Simulation summary

(10-10) trigonal TiWP₂ surface (P-3m1, No. 164) by r2SCAN -> surface energy γ 1.6 J/m²
(111) MnP-type rhodium monogermanide surface by r2SCAN -> surface energy γ 1.6 J/m²
Bi3SbS6 (P21/m), (10-1) surface by r2SCAN+rVV10 -> surface energy γ 0.3 J/m²
(0001) trigonal CaAlSiH surface (P3m1, No. 156) by r2SCAN -> surface energy γ 0.8 J/m²